Calculated properties

compound; case; method; remark; result
aqueous cleavage of the Si-O bond of Si(OSi(OH)3)2(OH)-OSi(OH)3 (a cluster model of SiO2) by acid hydrolysis with H3O⁺; 3 further explicit waters, etchant at 1 mol/L, an alternative to the lowest path found, direct path with no adduct; ωB97M-V/C-PCM//B3LYP-D4; "this method missed its lab check; probably too high, as the hydronium must stay beside the bond"; Gibbs energy barrier at 25 °C (largest rise from the reactants or any minimum reached first) 100.2 kJ/mol
the aqueous cleavage of the Y-O bond of Y(OH)2(H2O)-OSi(OH)3 (a cluster model of a silicate of Y) by H2O2 (keeping its O-O bond); 3 further explicit waters, etchant at 1 mol/L, a path on which the metal first binds the new group; r²SCAN-D4/SMD//B3LYP-D4; "this method missed its lab check; the metal has fewer neighbors than in many solids, so may react far more easily than its film; the metal may hold too few waters; ωB97M-V's barriers on metals are below measured ones; forms with a further bridge, which can be much lower, were left out"; "Gibbs energy barrier at 25 °C (largest rise from the reactants or any minimum reached first, even off the path) 52.5 kJ/mol; log10 of the Eyring rate per bond in s⁻¹ (25 °C, 1 mol/L of etchant) 3.6"